Calculated properties

formula  space group  method  remark  ΔEf [eV per atom]  observed
Ba2Bi2S7  Imma  DFT (r2SCAN)  -  -0.87  -
1T-SnSe2  P-3m1  r²SCAN+D3(BJ)  -  -0.44  formation enthalpy -124.7 kJ/mol (298 K)
Mg₂La₂Sb₂P  I4/mmm, tetragonal  DFT-LDA  -  -0.89  -
alpha-Zn₂V₂O₇  -  SOGGA  doubtful: it includes the strain energy of another functional's geometry  -2.03  -